DFT results

According to DFT (PBEsol), the (001) surface of Mo2Pd3 [I4/mmm] (9.9 Å film) has an E_vac − EF of 4.4 eV. At the r²SCAN+rVV10 level, Cr substituting for Mo (site 1 of 2) in TaW4Mo3 [Pmmm] (1 in 12) shows an electronic DOS in a window of about ±0.4 eV centered on the Fermi energy of 0.424 states/eV per atom. According to HSE06 hybrid DFT, a neutral Zr vacancy (14-fold site) in MgZr6N [P-1, triclinic] (pure-element reservoirs, 24-atom supercell) (remark: doubtful: it includes the strain energy of another functional's geometry) has a defect formation energy of 3.1 eV. At the HSE06 hybrid DFT level, the (110) surface of MgMo4Ir5 [P4/mmm] (7.8 Å film) (remark: doubtful) shows an electronic DOS in a window of about ±0.2 eV centered on the Fermi energy of 0.649 states/eV per atom.